Computed values

Stillinger-Weber (force field) predicts that Zn2HgSSe2 in I-4m2 has a bulk modulus of 69 GPa.
PET-OMAD-S (machine-learned potential) gives rock-salt ScAs in Fm-3m (at 10 GPa) a bulk modulus of 128 GPa.
GGA-PBEsol gives Al3Cu2Ni in No. 123 a bulk modulus of 144 GPa.
PET-OMAD-S (machine-learned potential) gives CdHgSSe in P3m1 a bulk modulus of 54 GPa.
GGA-PBEsol predicts that rutile O2Sn in No. 136 has a bulk modulus of 190 GPa. Experiment gives it a bulk modulus of 205 GPa.
GGA-PBEsol gives AlBTi2 in No. 194 a bulk modulus of 117 GPa.
PET-OMat-S (machine-learned potential) gives N3Ta2V in No. 187 a bulk modulus of 325 GPa.
PET-OMAD-S (machine-learned potential) gives Al2N4ScY in No. 166 a bulk modulus of 204 GPa.
r²SCAN predicts that LaSe in No. 225 (in the unit cell of LaSb) has a bulk modulus of 23 GPa.
GGA-PBEsol predicts that OZn in No. 216 ((001) biaxial strain, ε = +2.25%) has a bulk modulus of 140 GPa. In experiments on unstrained OZn (P63mc), the bulk modulus is 143.6 GPa (ultrasonics).
MACE-MPA-0 (machine-learned potential) gives Mo2NbTi in No. 225 a bulk modulus of 182 GPa.
GGA-PBEsol gives Ir3Ni in No. 123 a bulk modulus of 341 GPa.
GGA-PBEsol gives AlWC2 in P-6m2 a bulk modulus of 248 GPa.
GGA-PBEsol predicts that otavite (CCdO3) has a bulk modulus of 103 GPa. As measured, it has a bulk modulus of 97 GPa.
GGA-PBEsol gives LiMgN in F-43m a bulk modulus of 103 GPa.
GGA-PBEsol predicts that B2 RuTi in No. 221 (pressure: 6 GPa) has a bulk modulus of 260 GPa.
MACE-MPA-0 (machine-learned potential) gives PdSiV in No. 129 (remark: doubtful: the cell is unstable against strain in DFT) a bulk modulus of 160 GPa.
PET-OMAD-S (machine-learned potential) gives ordered NaMg0.25Zn0.75As in No. 121 a bulk modulus of 37 GPa.
GGA-PBEsol predicts that HfSe4Sn in No. 82 has a bulk modulus of 14 GPa.
GGA-PBEsol gives cubic TeZn ((001) biaxial strain, ε = -2.4%) a bulk modulus of 57 GPa. As measured, unstrained TeZn (cubic ZnS type, F-43m) has a bulk modulus of 51 GPa (mean cation polyhedral modulus, equals crystal's by symmetry).
GGA-PBEsol gives ordered Li2Se0.25S0.75 in No. 221 a bulk modulus of 40 GPa.
GGA-PBE gives AlB3N4 in No. 215 a bulk modulus of 305 GPa.
GGA-PBEsol predicts that N2TaV in No. 187 has a bulk modulus of 351 GPa.
GGA-PBEsol predicts that altaite (PbTe) has a bulk modulus of 45 GPa. Measurements on PbTe (Fm-3m) find a bulk modulus of 41 GPa (cubic, 293 K, polycrystal average from single-crystal data).
MACE-MPA-0 (machine-learned potential) predicts that CuIn2Ni3 in No. 187 has a bulk modulus of 95 GPa.
GGA-PBEsol gives BRuZr2 in No. 194 a bulk modulus of 161 GPa.
r²SCAN gives fcc Au a bulk modulus of 154 GPa. In experiments on it, the bulk modulus is 173 GPa (fcc, 293 K, adiabatic, from elastic moduli).
GGA-PBEsol predicts that zinc-blende Si0.5Ge0.5 ((001) biaxial strain, ε = -1.5%) has a bulk modulus of 88 GPa.
GGA-PBE gives N3Sc4Se in No. 221 a bulk modulus of 149 GPa.
GGA-PBEsol gives BaS3 in P-421m a bulk modulus of 41 GPa.
r²SCAN predicts that RuSiV in No. 216 has a bulk modulus of 197 GPa.
GGA-PBEsol predicts that AsBa2Cl in No. 166 has a bulk modulus of 28 GPa.